Calculated properties

When Cu$_2$CdSiTeS$_3$ (space group Cm, #8) is calculated with MACE-MPA-0+D3(BJ) (machine-learned potential), the transverse speed of sound in a polycrystal is 2.077 km/s and the elastic Debye temperature is 253.1 K.

When cobalt nickel vanadium silicide (CoNiVSi$_3$) (space group I2$_1$2$_1$2$_1$, #24) is calculated with HSE06 hybrid DFT, the transverse speed of sound in a polycrystal is 4.306 km/s and the elastic Debye temperature is 610.4 K.

When intermetallic MoCo$_4$Al$_3$ (space group P4/mmm, #123) is calculated with GGA-PBEsol, the transverse speed of sound in a polycrystal is 3.780 km/s and the elastic Debye temperature is 549.8 K.

We ran GGA-PBEsol on KCdSbBr$_5$Cl (space group P1, #1) and found that its transverse speed of sound in a polycrystal is 1.129 km/s and its elastic Debye temperature is 116.0 K.

We ran r2SCAN meta-GGA on Ga$_3$P$_2$As (space group Imm2, #44) and found that its transverse speed of sound in a polycrystal is 3.437 km/s and its elastic Debye temperature is 411.0 K.

We ran GGA-PBEsol on In2AlBSb4 (space group Amm2) and found that its transverse speed of sound in a polycrystal is 2.173 km/s and its elastic Debye temperature is 236.1 K.

When La$_2$In$_2$Si$_3$Ge (space group P3m1, #156) is calculated with MACE-MPA-0 (machine-learned potential), the transverse speed of sound in a polycrystal is 2.103 km/s and the elastic Debye temperature is 242.9 K.

We ran MACE-MPA-0 (machine-learned potential) on ordered Pd$_4$Sn$_{0.5}$Ge$_{0.5}$ (space group C2/m, #12) and found that its transverse speed of sound in a polycrystal is 2.001 km/s and its elastic Debye temperature is 260.2 K.